Simulation summary

With DFT-LDA, we obtain for 1T-hafnium diselenide [P-3m1] (uniaxially strained by -0.8% along [1-100]) (remark: without LO-TO splitting) a highest optical phonon frequency at Γ of 222 1/cm.

Calculations on In3PAs2 [Imm2] with r²SCAN (remark: without LO-TO splitting) yield a highest optical phonon frequency at Γ of 310 1/cm.

With PET-OMat-S (machine-learned potential), we obtain for PtCu4 [I4/m] (remark: without LO-TO splitting) a highest optical phonon frequency at Γ of 216 1/cm.

With MACE-MPA-0 (machine-learned potential), we obtain for KRb3Cl4F4 [Amm2] (+5.4% [001]/[100] shear strain) (remark: without LO-TO splitting) a highest optical phonon frequency at Γ of 387 1/cm.